Calculated properties

formula; theory; remark; shortest Mg-Mg distance [Å]; shortest Mg–O separation [Å]; shortest O-O distance [Å]
Σ25 (430)[001] symmetric tilt grain boundary in rock-salt MgO; r2SCAN meta-GGA; may depend on the cell's size; 2.69; 1.93; 2.71